Within DFT (PBEsol), cesium silver antimony chloride (Cs$_2$AgSbCl$_6$) (P4/mmm) (P4/mmm order with 67% unlike pairs) is found to have a relative energy vs. Fm$\bar{3}$m ordering of 30.42 meV/atom.
Within PET-OMat-S+D3(BJ) (machine-learned potential), Cs₂LiSbCl₆ (No. 123) (P4/mmm-ordered, unlike-pair fraction 33%) is found to have a relative energy vs. Fm$\bar{3}$m ordering of 69.81 meV/atom.
Pb$_2$TiSnO$_6$ (P4/mmm) (P4/mmm order with 67% unlike pairs) was studied in DFT (PBEsol), where its relative energy vs. Fm$\bar{3}$m ordering equals 7.730 meV/atom.
Within PET-OMat-S (machine-learned potential), Sr$_2$CrVO$_6$ (P4/mmm) (P4/mmm order with 67% unlike pairs) is found to have a relative energy vs. Fm$\bar{3}$m ordering of 15.30 meV/atom.
Within DFT (PBEsol), ScPb$_2$SbO$_6$ (P4/mmm) (P4/mmm order with 33% unlike pairs) is found to have a relative energy vs. Fm$\bar{3}$m ordering of 67.20 meV/atom.
Within PET-OMat-S+D3(BJ) (machine-learned potential), Cs$_2$YAgCl$_6$ (P4/mmm) (P4/mmm order with 33% unlike pairs) is found to have a relative energy vs. Fm$\bar{3}$m ordering of 51.47 meV/atom.
Ni$_2$AuSn (Pm$\bar{3}$m) was studied in DFT-LDA (remark: doubtful: it includes the strain energy of another functional's geometry), where its relative energy vs. Fm$\bar{3}$m ordering equals 68.56 meV/atom.
Within SevenNet-0 (machine-learned potential), Pd2LiBi (P4/mmm) (P4/mmm order with 33% unlike pairs) is found to have a relative energy vs. Fm$\bar{3}$m ordering of 56.97 meV/atom.
BaCaTi$_2$O$_6$ (P4/mmm) (P4/mmm order with 33% unlike pairs) was studied in PBE0 (remark: doubtful: it includes the strain energy of another functional's geometry), where its relative energy vs. Fm$\bar{3}$m ordering equals -16.82 meV/atom.
Ca$_2$TiSiO$_6$ (P4/mmm) (P4/mmm order with 67% unlike pairs) was studied in rigid-ion Morse (force field), where its relative energy vs. Fm$\bar{3}$m ordering equals 3.910 meV/atom.
SrPbTi$_2$O$_6$ (P4/mmm) (P4/mmm order with 33% unlike pairs) was studied in DFT (PBE), where its relative energy vs. Fm$\bar{3}$m ordering equals 0.496 meV/atom.
BST50 (BaSrTi$_2$O$_6$) (P4/mmm) (P4/mmm order with 33% unlike pairs) was studied in DFT (PBE) (remark: doubtful: it includes the strain energy of another functional's geometry), where its relative energy vs. Fm$\bar{3}$m ordering equals -6.045 meV/atom.